## Ni3Sb2 (Ibam), under biaxial strain of +1% in the (001) plane
r2SCAN results
longest Ni–neighbour distance in the first coordination sphere: 3.185 Å
out-of-plane strain ε_⊥ for the (001) orientation: -0.808 %

## CO2 (R-3c), 0.5 GPa
r²SCAN+rVV10 results
electron effective mass: 0.70 m0